InSb (space group F-43m) doped with 4.5×10²⁰ cm⁻³ Be occupying 3.12% of the In sublattice, periodic array of neutral dopants, at the undoped r2SCAN+rVV10 lattice, no spin-orbit coupling by TASK on r²SCAN geometries (remark: not checked against measurements) -> Fermi level below the valence band edge 0.204 eV, Fermi level below the conduction band edge 0.640 eV
CdTe (F-43m) with Na on 3.12% of the Cd sites (4.5×10²⁰ cm⁻³), periodic array of neutral dopants, at the undoped r2SCAN+rVV10 lattice, no spin-orbit coupling by LAK on r²SCAN geometries (remark: not checked against measurements) -> Fermi level below the valence band edge 0.117 eV, Fermi level below the conduction band edge 1.572 eV
GaAlAs$_{2}$ (P-4m2) doped with cadmium to 3.4×10²⁰ cm⁻³ (3.12% of the aluminum sites), ordered alloy, periodic array of neutral dopants, at the undoped r2SCAN lattice, no spin-orbit coupling by TASK on r²SCAN geometries (remark: not checked against measurements) -> Fermi level below the valence band edge 0.112 eV, Fermi level below the conduction band edge 2.019 eV
GaAs (space group F-43m) doped with 6.9×10²⁰ cm⁻³ Ca occupying 3.12% of the Ga sublattice, periodic array of neutral dopants, at the undoped r2SCAN lattice, no spin-orbit coupling by HSE06 on r²SCAN geometries (remark: not checked against measurements) -> Fermi level below the valence band edge 0.175 eV, Fermi level below the conduction band edge 1.450 eV
AlSb (space group F-43m) doped with 5.4×10²⁰ cm⁻³ C occupying 3.12% of the Sb sublattice, periodic array of neutral dopants, at the undoped r2SCAN+rVV10 lattice, no spin-orbit coupling by TASK on r²SCAN geometries (remark: not checked against measurements) -> Fermi level below the valence band edge 0.148 eV, Fermi level below the conduction band edge 2.178 eV
AlP (space group F-43m) doped with 3.8×10²⁰ cm⁻³ Zn occupying 1.56% of the Al sublattice, periodic array of neutral dopants, at the undoped r2SCAN lattice, no spin-orbit coupling by TASK on r²SCAN geometries (remark: not checked against measurements) -> Fermi level below the valence band edge (undoped host with as many holes in rigid bands) 0.082 eV, density of states at the Fermi level (undoped host with as many holes in rigid bands) 6.8e+21 per eV per cm³
GaAlAs$_{2}$ (P-4m2) doped with beryllium to 6.8×10²⁰ cm⁻³ (6.25% of the gallium sites), ordered alloy, periodic array of neutral dopants, at the undoped r2SCAN lattice, no spin-orbit coupling by HSE06 on r²SCAN geometries (remark: not checked against measurements) -> Fermi level below the valence band edge (undoped host with as many holes in rigid bands) 0.188 eV, density of states at the Fermi level (undoped host with as many holes in rigid bands) 5.7e+21 per eV per cm³
AlP (space group F-43m) doped with 7.6×10²⁰ cm⁻³ Zn occupying 3.12% of the Al sublattice, periodic array of neutral dopants, at the undoped r2SCAN lattice, no spin-orbit coupling by r²SCAN (remark: not checked against measurements) -> Fermi level below the valence band edge 0.115 eV, Fermi level below the conduction band edge 1.994 eV